Calculated properties

r²SCAN gives ZrMnIr (Imma) a cell volume per atom of 16 Å^3/atom.
r²SCAN gives Ca3Ir2Ge4 (C2/m, #12) a cell volume per atom of 21 Å^3/atom.
r²SCAN gives SrAgZn2Al (Imm2, #44) a cell volume per atom of 21 Å^3/atom.
r²SCAN gives Tb8Rh5C12 (C2/m, #12) a cell volume per atom of 15 Å^3/atom.